Calculated properties

CH3CH2OH* → CH3CH2O* + H* on Mo(110) already carrying 5.3 × 10¹⁴ Br adatoms/cm², supercell area of 1.12 nm² by rev-vdW-DF2 (remark: this method missed its lab check on clean surfaces' barriers; the layer rearranges into a higher form than its reference, and a lower one may exist; any barrier to entering the layer is left out) => saddle-point energy with respect to the gaseous reactant -0.26 eV
formation of HCO* and OH* from HCOOH* on rhodium (111) precovered with CH2CHCH2 at an areal density of 3.0 × 10¹⁴ cm⁻², supercell area of 1.01 nm² by r2SCAN+rVV10//rev-vdW-DF2 (remark: the same calculation in rev-vdW-DF2 missed its lab check on clean surfaces' barriers; any barrier to entering the layer is left out; the slab's lower magnetic state isn't used) => saddle-point energy with respect to the gaseous reactant -0.59 eV